With HSE06@PBE, we obtain for Br2 I1 K3 (I4/mmm) a calculated Eg (direct) of 5.012 eV.